First-principles data

compound  symmetry  system  functional  remark  result  expt.
Pd4SnSb  P4mm  -  SevenNet-l3i5 (machine-learned potential)  -  lowest zone-centre optic mode frequency (negative when imaginary) 40.47 cm⁻¹  -
Li6AsBi  P-6m2  -  LDA  -  lowest zone-centre optic mode frequency (negative when imaginary) 60.14 cm⁻¹  -
Sr5Se4Te  I4/m  -  PET-OMat-S (machine-learned potential)  -  lowest zone-centre optic mode frequency (negative when imaginary) 62.48 cm⁻¹  -
Hg4ZnSe4Te  Imm2  -  Stillinger-Weber (force field)  -  lowest zone-centre optic mode frequency (negative when imaginary) 35.82 cm⁻¹  -
RbSbF4  C2  -  SevenNet-0 (machine-learned potential)  -  lowest zone-centre optic mode frequency (negative when imaginary) 44.97 cm⁻¹  -
Mg3Y3RhAgCu  P-6  -  PET-MAD-S 1.6 (machine-learned potential)  -  lowest zone-centre optic mode frequency (negative when imaginary) 78.57 cm⁻¹  -
C10H6S2  P-1  -  r2SCAN+D3(BJ)  -  lowest zone-centre optic mode frequency (negative when imaginary) 36.29 cm⁻¹  -
Y5P  R-3m  -  PBEsol  -  lowest zone-centre optic mode frequency (negative when imaginary) 39.14 cm⁻¹  -
Nb2TaSiGe5  C2  -  PET-MAD-S 1.6 (machine-learned potential)  -  lowest zone-centre optic mode frequency (negative when imaginary) 118.9 cm⁻¹  -
Y2PdAu3Ga4  P-4m2  -  PET-OMat-S (machine-learned potential)  -  lowest zone-centre optic mode frequency (negative when imaginary) 39.69 cm⁻¹  -
Cu2Ni2Al5Si3  Fmm2  -  PET-OMat-S (machine-learned potential)  -  lowest zone-centre optic mode frequency (negative when imaginary) 137.0 cm⁻¹  -
PtCoNi6  Pmm2  -  MACE-MPA-0 (machine-learned potential)  -  lowest zone-centre optic mode frequency (negative when imaginary) 112.7 cm⁻¹  -
TaAu2Cu  P4/mmm  -  EAM (force field)  doubtful: it relaxed to a cell whose proportions differ from the given one's by over 8%  lowest zone-centre optic mode frequency (negative when imaginary) 75.76 cm⁻¹  -
Ti2CoCu  I4/mmm  -  PET-OMat-S (machine-learned potential)  -  lowest zone-centre optic mode frequency (negative when imaginary) 102.1 cm⁻¹  -
CoZr4N5  I4/m  -  PET-OMat-S (machine-learned potential)  not the ground state  lowest zone-centre optic mode frequency (negative when imaginary) -133.8 cm⁻¹  -
C6H8N2  P21/c  at 4.5 GPa  rVV10  -  lowest zone-centre optic mode frequency (negative when imaginary) 95.79 cm⁻¹  -
TlRhSe2  R-3m  -  PBEsol  -  lowest zone-centre optic mode frequency (negative when imaginary) 34.65 cm⁻¹  -
GaAlBSb3  Cm  -  PET-OMAD-S (machine-learned potential)  -  lowest zone-centre optic mode frequency (negative when imaginary) 58.50 cm⁻¹  -
LiSbO2  P4/nmm  -  MACE-MPA-0+D3(BJ) (machine-learned potential)  -  lowest zone-centre optic mode frequency (negative when imaginary) -270.3 cm⁻¹  -
Ru7Sn3  C2/m  -  PBEsol  -  lowest zone-centre optic mode frequency (negative when imaginary) -105.6 cm⁻¹  -
lanthanum diphosphide  Fm-3m  -  AM05  -  lowest zone-centre optic mode frequency (negative when imaginary) 186.8 cm⁻¹  -
V5Fe  Cmmm  -  HSE06  -  lowest zone-centre optic mode frequency (negative when imaginary) 169.0 cm⁻¹  -
BaAl2TiO6  R32  -  MACE-MPA-0 (machine-learned potential)  -  lowest zone-centre optic mode frequency (negative when imaginary) -340.6 cm⁻¹  -
C16H15  P-1  at 2 GPa  rVV10  -  lowest zone-centre optic mode frequency (negative when imaginary) 65.31 cm⁻¹  -
Tl2Ga2S3Te  Pm  -  PBEsol  -  lowest zone-centre optic mode frequency (negative when imaginary) 24.38 cm⁻¹  -
CaZn2O3  Immm  -  PBEsol  -  lowest zone-centre optic mode frequency (negative when imaginary) -123.9 cm⁻¹; average high-frequency dielectric constant 4.702; directionally averaged long-wavelength refractive index 2.168  -
thallium(I) oxide  -  2D sheet  WC  -  lowest zone-centre optic mode frequency (negative when imaginary) 42.47 cm⁻¹  -
Mg2Co5O7  Imm2  -  PET-OMat-S (machine-learned potential)  -  lowest zone-centre optic mode frequency (negative when imaginary) 60.23 cm⁻¹  -
zirconium silicate  Cmmm  -  r2SCAN  -  lowest zone-centre optic mode frequency (negative when imaginary) 142.2 cm⁻¹; average high-frequency dielectric constant 4.195; directionally averaged long-wavelength refractive index 2.048  ZrSiO4 (zircon, I41/amd): electronic permittivity = 3.84 (above 10^12 Hz), refractive index = 1.925 (at 589 nm)
Sr2SeI2  R-3m  -  BEEF-vdW  -  lowest zone-centre optic mode frequency (negative when imaginary) 40.83 cm⁻¹  -
Cd2BeS2Se  Imm2  -  PET-MAD-S 1.6 (machine-learned potential)  -  lowest zone-centre optic mode frequency (negative when imaginary) 56.27 cm⁻¹  -
Ag3RuF7  Cm  -  SevenNet-0 (machine-learned potential)  -  lowest zone-centre optic mode frequency (negative when imaginary) 21.38 cm⁻¹  -